DFT results

Task: estimate the r²SCAN+rVV10 result for ordered TiSe1.5S0.5 (No. 6).
Answer: density of states at the Fermi level 0.13 per eV per atom

Task: estimate the r2SCAN result for CaZr4Ir5 (No. 123).
Answer: density of states at the Fermi level 0.65 per eV per atom

Q: What does r2SCAN give for ScHf2Co (No. 62)?
A: The density of states at the Fermi level is 0.87 per eV per atom.

Task: estimate the r2SCAN result for LaN2 (No. 15).
Answer: density of states at the Fermi level 0.50 per eV per atom

Task: estimate the r2SCAN result for Ti3Au4Al2 (No. 164).
Answer: density of states at the Fermi level 0.43 per eV per atom

Task: estimate the r2SCAN result for Sr2Rh3PtGa4 (No. 115).
Answer: density of states at the Fermi level 0.38 per eV per atom

Task: estimate the r2SCAN result for Zr6CN2 (No. 162).
Answer: density of states at the Fermi level 0.50 per eV per atom

Q: What does r2SCAN give for SrAgAuGa2 (No. 44)?
A: The density of states at the Fermi level is 0.33 per eV per atom.

Task: estimate the r2SCAN result for NdRh2B2C (No. 139).
Answer: density of states at the Fermi level 0.32 per eV per atom

Q: What does r2SCAN give for Au8Sn2Bi (No. 12)?
A: The density of states at the Fermi level is 0.37 per eV per atom.

Task: estimate the r2SCAN result for BaLaPd4 (No. 216).
Answer: density of states at the Fermi level 0.63 per eV per atom

Task: estimate the r2SCAN result for Ni2Pt4Cu3 (No. 12).
Answer: density of states at the Fermi level 0.62 per eV per atom

Q: What does r2SCAN give for Nb3Cu4Si4 (No. 71)?
A: The density of states at the Fermi level is 0.34 per eV per atom.

Task: estimate the r2SCAN result for Y3Ir2 (No. 148).
Answer: density of states at the Fermi level 0.54 per eV per atom

Task: estimate the r2SCAN result for ScNi2Sn (No. 194).
Answer: density of states at the Fermi level 0.33 per eV per atom

Task: estimate the r2SCAN result for BaMg6Ga4 (No. 187).
Answer: density of states at the Fermi level 0.28 per eV per atom

Q: What does r2SCAN give for Na4NpTa3N8 (No. 166)?
A: The density of states at the Fermi level is 0.17 per eV per atom.

Q: What does r2SCAN give for Ba2Pt5Ag5 (No. 47)?
A: The density of states at the Fermi level is 0.30 per eV per atom.

Task: estimate the r2SCAN result for Zr4BiSb (No. 107).
Answer: density of states at the Fermi level 0.65 per eV per atom

Task: estimate the r2SCAN result for SrLaIn (No. 156).
Answer: density of states at the Fermi level 0.20 per eV per atom

Q: What does r2SCAN give for Co3Al9Si (No. 194)?
A: The density of states at the Fermi level is 0.24 per eV per atom.

Task: estimate the r2SCAN result for Mg2MnRh3 (No. 65).
Answer: density of states at the Fermi level 0.47 per eV per atom

Q: What does r2SCAN give for Y10NiCd3 (P63/mmc)?
A: The density of states at the Fermi level is 0.65 per eV per atom.

Q: What does r2SCAN give for YSiB (No. 187)?
A: The density of states at the Fermi level is 0.16 per eV per atom.